First-principles data

## HZO (space group No. 7), Ga_Hf–N_O center, polar orthorhombic phase, Hf and Zr in alternate (001) planes, charge +3, spin 1/2, on the O site with 1 Hf and 2 Zr at a mean 2.11 Å, about C1 symmetry, nucleus: O with 1 Ga at 1.88 Å, 2 Zr at 2.17 to 2.27 Å and 1 Hf at 2.25 Å, 2.83 Å from the atom with the most spin
HSE results
¹⁷O A-tensor eigenvalue of smallest magnitude: -0.23 MHz
oxygen-17 hyperfine interaction tensor eigenvalue with the middle absolute value: -0.38 MHz
largest-magnitude principal value of the ¹⁷O hyperfine tensor: -6.75 MHz
core-polarisation term of the isotropic ¹⁷O HFCC: 1.56 MHz

## W_Ga near the a-SiO₂/a-InGaZnO₄ interface, 0.3 Å from interface 1 on the amorphous InGaZnO₄ side
TASK results
remark: one site in one model
(+3/+2) charge transition level above the VBM of amorphous InGaZnO₄: 1.37 eV

## cubic osmium monosilicide (space group No. 221), Nᵢ–V_Si center
r²SCAN results
remark: not checked against measurements
formation energy relative to the most stable N site in the extreme Os-rich limit, where a native defect has zero formation energy: 0.00 eV
formation energy relative to the most stable N site in the extreme Si-rich limit, where a native defect has zero formation energy: 1.87 eV
formation energy relative to the most stable N site, at the midpoint of the chemical potential range: 0.27 eV

## Rh–Cl bond scission of RhCl* to Rh* + Cl* over Rh(100)
optB88-vdW//rev-vdW-DF2 results
remark: the same calculation in rev-vdW-DF2 missed its lab check
activation energy from the adsorbed reactant: 0.17 eV

## tellurobismuthite (bismuth telluride), point defect B_Te, 6c site, 3 Bi and 2 Te neighbors at an average distance of 3.36 Å
r2SCAN+rVV10 results
unpaired electron count at charge +5: 0.0
unpaired electron count at charge +4: 1
local magnetic moment on the B atom in charge state +4, within its PAW sphere: 0.03 μ_B

## C (space group Fd-3m), Mg on C's site next to a vacancy of C, charge -3, spin 1/2, about Ci symmetry, nucleus: Mg with 6 C at 2.05 to 2.07 Å, part of the defect, 2.06 Å from the atom with the most spin
PBEsol on HSE06 geometries results
remark: not a gapped ground state in this method; the isotropic part lacks core polarization
²⁵Mg isotropic hyperfine coupling constant: 4.14 MHz
²⁵Mg axial hyperfine parameter b (A∥ = a + 2b): -0.17 MHz

## α-Al2O3 (space group R-3c), interstitial Mo, charge +2, spin 1, about S6 symmetry, nucleus: O with 4 Al at 1.86 to 1.99 Å, 3.3 Å from the atom with the most spin, mean of 6 alike
PBEsol on HSE06 geometries results
¹⁷O Fermi contact term: 0.22 MHz
¹⁷O anisotropic hfi parameter (A∥ − a)/2: -0.21 MHz
¹⁷O quadrupole coupling constant: 2.23 MHz
spin-up minus spin-down electron count in the atom's Voronoi cell: 0.002 electrons

## amorphous In-Ga-O with In:Ga = 1:5, In atom (with a share of the trapped electrons; neighbours O at 2.11, 2.18, 2.22 and 2.47 Å; nearest metal Ga at 2.68 Å; 3.66 Å from the defect) at interstitial H (charge -1; as a hydroxyl; nearest metals Ga at 2.2 Å, Ga at 2.3 Å, Ga at 2.3 Å, Ga at 2.6 Å and Ga at 2.7 Å)
LAK on r2SCAN geometries results
remark: such values missed their lab check, which had only other elements; a learned potential made the glass; metals trap two of the electrons, and in HSE06 such forms are almost never as stable as charge +1; includes a lasting rearrangement of the glass
¹¹⁵In quadrupolar coupling constant C_Q: -283 MHz
EFG tensor asymmetry: 0.59

## adsorbed HCOOH on rutile SnO₂(110) after fluorination to 4.7 terminal plus 4.7 bridging F per nm², undissociated, 0.78 molecules/nm²
r2SCAN+rVV10 results
remark: not checked against measurements; depends on the slab's thickness
ΔE_ads (negative means binding): -0.74 eV

## reaction iPr-dad* → CH3CH(CH3)NCHCHNC(CH3)CH3* + H* on Ni/Si-terminated NiSi(010) (axes b < a < c), iPr-dad: 1,4-diisopropyl-1,4-diazabutadiene
harmonic transition-state theory on optB88-vdW//rev-vdW-DF2 results
remark: the same calculation in rev-vdW-DF2 missed its lab check on barriers
log10 of the forward rate constant in s⁻¹ at 200 °C: 5.0
log10 of the forward rate constant in s⁻¹ at 300 °C: 6.3
log10 of the forward rate constant in s⁻¹ at 400 °C: 7.3
log₁₀(k_−1/s⁻¹), reverse step, per site with θ = 1 for each reacting adsorbate, T = 300 °C: 4.5
log10 γ at 300 °C, γ = reaction probability per gas-surface collision: 0.0

## Fe_2 on one layer of hexagonal BN (h-BN), prior to any reaction with the substrate
HSE06+D3(BJ)//r2SCAN+rVV10 results
remark: the same calculation in r2SCAN+rVV10 missed its lab check
ΔE(upright or heaped − flat-lying): -0.19 eV

## shorted metal-ferroelectric-metal structure of Pca2_1 ZrO₂(001) with B-terminated TiB₂(0001) as top and bottom electrodes, 8 cation layers thick, AlB₂-type TiB₂ strained to match the film, abrupt interfaces, single domain, polarization referenced to cubic fluorite
PBEsol with a finer k-mesh on r2SCAN+rVV10 geometries results
remark: the same calculation in r2SCAN+rVV10 missed its lab check; includes any change in the interface's bonding
change in electron barrier height on polarisation reversal (pointing away from the electrode minus towards it): -0.63 eV